DFT results

Crystal, Case, Theory, Remark, Result
H_i near the a-HfO2/a-Al2O3 interface, "4.5 Å into the amorphous HfO2 from interface 2, bonded to 1 O at charge +1, bonded to 2 Hf at charge -1", TASK, "one site in one model; a metastable level in HSE06; the H stays a proton, with its electrons on the stack's own atoms; not converged with the cell's size; the same calculation in HSE06 missed its lab check", 0/-1 CTL referenced to the VBM of amorphous HfO2 1.08 eV
interstitial O near the interface of amorphous HfO2 on amorphous SiO2, "2.2 Å into the amorphous SiO2 from interface 2, bonded to 1 O + 1 Si at charge 0, bonded to 1 Hf + 1 Si at charge -2", DFT (r2SCAN), one site in one model; includes a wider rearrangement of the stack; not converged with the cell's size; the same calculation in HSE06 missed its lab check, 0/-2 CTL referenced to the VBM of amorphous HfO2 0.63 eV